Q: What does B3LYP-D4/C-PCM with 12 explicit outer waters give for [Hf(H₃SiO₄)(OH)(H₂O)₅]2+ in water (pentagonal bipyramidal, singlet, ligand bound by 1 O, protonated at O ×3; ligand, in any protonation state: silicate)?
A: The mean Hf–O_ligand bond distance is 2.009 Å, the mean Hf–OH bond distance is 2.005 Å, the mean Hf–O(H2O) bond length is 2.272 Å, the number of H-bonds donated by the solute to the outer waters is 12 and the hydrogen-bond number N_HB (donor: outer waters, acceptor: solute) is 3.